When a neutral Fe_{Pt} center (next to 8 Fe and 4 Pt) in Fe5Pt3 intermetallic (Cmmm) (32-atom simulation cell) is calculated with r2SCAN, the electronic density of states near the Fermi level (within about 0.4 eV) is 0.705 states/eV per atom, the spin polarization near E_F is -63.47 %, the total magnetic moment per cell is 67.97 μ_B and the largest atomic spin magnetic moment is 3.193 μ_B.
When Pt substituting for Au in Ca2AuCu3Ge4 (P-4m2) (1 in 4) is calculated with SG4, the electronic density of states near the Fermi level (within about 0.4 eV) is 0.382 states/eV per atom.
We ran HSE06 on a neutral Zr vacancy in ZrV4Ru5 (P4/mmm) (40-atom cell) and found that its electronic density of states near the Fermi level (within about 0.4 eV) is 0.878 states/eV per atom.
We ran HSE06 on a Hg_{Au} center in L12-ordered Au3Cu (with 8.33% mercury) and found that its electronic density of states near the Fermi level (within about 0.4 eV) is 0.228 states/eV per atom.